Simulation summary

- SrRuPF (P4/nmm): r²SCAN+rVV10 D_calc 5.75 g/cm³, energy above the convex hull of competing phases -21 meV/atom, cohesive energy E_c 5.54 eV per atom, DOS(E_F) 0.21 per eV per atom
- NaSnI3 (Cm): r²SCAN+rVV10 computed electronic band gap 1.66 eV
- NaAlSiO4 (Pc), NSP calculation: r²SCAN+rVV10 D_calc 2.28 g/cm³, cohesive energy E_c 5.98 eV per atom [expt.: NaAlSiO4 (nepheline, hexagonal, P63): density = 2.619 g/cm³]
- RbK3BH4 (P-4m2): phonons alone in PBEsol, at 300 K electron mean free path at room temperature 18.8 nm